DFT results

[OFR2] PdTeI (space group P42/mmc), Co substituting for Pd, 1 in 8 (remark: doubtful: it includes the strain energy of another functional's geometry): substitutional energy = 0.14 eV
[r²SCAN+D3(BJ)-ATM] sulphotsumoite (Bi3Te2S), point defect Si(Bi) (next to 3 Bi), 1 of 18 replaced (remark: doubtful: it includes the strain energy of another functional's geometry): substitutional energy = 1.23 eV